Calculated properties

Task: estimate the PBEsol result for Ti incorporated on the Ca sublattice in fluorite CaF2 (1/16 substitution).
Answer: total spin magnetic moment of the cell 2 Bohr magnetons and highest spin magnetic moment among all atomic sites 1.559 Bohr magnetons

Q: What does LDA give for Re incorporated on the Al sublattice (4-fold site) in theta-Al2O3 (#12) (1/12 substitution)?
A: The total spin magnetic moment of the cell is 2.001 Bohr magnetons and the highest spin magnetic moment among all atomic sites is 1.576 Bohr magnetons.